Computed values

A (001) slab of Zn15TcO16 [Cm] was studied in r2SCAN, where its surface energy σ equals 1.00 J m⁻².
Within r2SCAN, YUPd6 [P4/mmm] (remark: the magnetic order is undecided) is found to have a maximum magnetic moment on an individual atom of 1.87 μ_B, a net magnetization of 0.17 T and an abs((N_↑ − N_↓)/(N_↑ + N_↓)) at E_F of 43 %.
The (100) surface of Ba11Sr4LaO16 [I4/mmm] was studied in r2SCAN, where its surface energy σ equals 0.40 J m⁻².
A (110) slab of Nb4CoSi [P4/mcc] (without spin polarization) was studied in r2SCAN, where its surface energy σ equals 2.74 J m⁻².
Within r2SCAN, Y3GaO6 [Cmc21] is found to have a bulk modulus K of 150 GPa.
Ti3MoIr [Cmcm] was studied in r2SCAN, where its volume equals 15.6 Å³/atom.
Within HSE06, ZnBe3Te4 [I-42m] is found to have a theoretical lowest direct bandgap of 2.75 eV and a theoretical energy gap including spin-orbit interaction of 2.44 eV.
Within r2SCAN, a (100) slab of orthorhombic SrNbO3 is found to have a surface energy σ of 1.44 J m⁻².
The point defect Li_Zn in zincite (zinc(II) oxide) was studied in the study of a defect in DD-RSH-CAM (with r²SCAN's lattice and size correction), where its depth of the defect donor level below the conduction band edge (DD-RSH-CAM functional) equals 3.25 eV, its DD-RSH-CAM acceptor transition level of the defect relative to the valence band maximum equals 1.42 eV and its deepest defect level from the nearest band edge (DD-RSH-CAM) equals 1.42 eV.
Zn8Ti7RuN16 [P1] was studied in r²SCANh, where its formation energy from the elements equals -0.90 eV per atom.
Within r2SCAN, the neutral point defect V_Pt in Ho5Pt2Te2 [Cmce] (Pt-rich) is found to have a formation energy E_f of 4.07 eV.
ScNbNi2Sn2 [R3m] was studied in HSE06, where its theoretical lowest direct bandgap equals 1.36 eV.
CeThN2 [R-3m] was studied in r²SCAN+rVV10, where its net magnetization equals 0.00 μB per atom.
A (001) slab of AgAl3As2Te2 [P-4m2] was studied in r²SCAN+rVV10 (remark: may be polar), where its surface energy σ equals 0.98 J m⁻².
A (210) slab of PrMgRh [Pnma] was studied in BEEF-vdW, on RPBE's structures, where its energy of adsorption E_ad of hydrogen at the BEEF-vdW level equals -0.32 eV, its BEEF-vdW-computed energy of adsorption for CO equals -1.38 eV and its BEEF-vdW adsorption energy difference E_ads(H) − E_ads(CO) equals 1.06 eV.
LuGG (Lu3Ga5O12) [Ia-3d] was studied in r2SCAN, where its bulk modulus K equals 182 GPa.
Within r2SCAN, the neutral point defect V_Ga in MnGa2F6 [Pnma] (Ga-rich) is found to have a formation energy E_f of 0.92 eV.
Cs2Ag2ZrTe4 [C222] was studied in r2SCAN, where its ε_∞ (r2SCAN) equals 5.70.
Within RPBE, a (111) slab of MnCo7 [Fm-3m] is found to have a RPBE ΔE_ads(*H) of -0.49 eV, a RPBE ΔE_ads(*N) of -0.50 eV and a RPBE adsorption energy of H relative to that of N of 0.004 eV.
two-layer pseudowollastonite (monocalcium silicate) [C2/c] was studied in r²SCAN+rVV10, where its formation energy from the elements equals -3.30 eV per atom. Experimentally, it has a formation enthalpy of -389.2 kcal/mol (pseudowollastonite, 298 K).
Within the study of a defect (r²SCAN, against HSE06's band edges), interstitial Ni in Cu6Zn3Sn3Se4S8 [Cm] is found to have a defect formation energy (DFE) with E_F at the center of the band gap, under defect-favoring growth conditions of 1.59 eV and a midgap interstitial formation energy E_form relative to the elemental phase of 1.40 eV.
Ti on Zr's site in MgZrO3 [R3c] was studied in the study of a defect (r²SCAN, against HSE06's band edges, with one trapped carrier's self-interaction removed), where its defect formation energy (DFE) with E_F at the center of the band gap, under defect-favoring growth conditions equals 0.29 eV.
LaNb7O19 [P321] was studied in r2SCAN, where its mass density equals 5.33 g cm⁻³, its E_hull (compound itself excluded from the hull) equals -2 meV atom⁻¹ and its E_coh equals 6.82 eV per atom.
Pd2Cu5Al [P4/mmm] was studied in r2SCAN, where its bulk modulus K equals 167 GPa.
Within r2SCAN, CuInMo2O8 [C2/c] is found to have a net magnetization of 0.00 μB per atom.
AgGaV2O7 [P-1] (element: O, face: (1 0 0)) was studied in r²SCAN+U, where its O vacancy formation energy E_vac at the surface equals 3.81 eV.
NaTmTi2O6 [Pmn21] was studied in r2SCAN, where its STH level depth equals 1.58 eV and its stabilisation energy of the self-trapped hole relative to the delocalised hole equals 0.632 eV.
Fe2CoB2 [Cmmm] was studied in r2SCAN, where its net magnetization equals 1.32 μB per atom.
Cu2CdSnTeSe3 [Cm] was studied in r2SCAN, where its formation energy from the elements equals -0.40 eV per atom.
Within r2SCAN, CsPO2NH [R-3] is found to have a net magnetization of 0.00 μB per atom.
Within r2SCAN, FeRh3Sb8 [P2/m] is found to have a shear modulus of 54 GPa and an E of 137 GPa.
Within r²SCAN+rVV10, a (11-23) slab of Zn3Al2Te6 [R3] is found to have a surface energy σ of 0.55 J m⁻².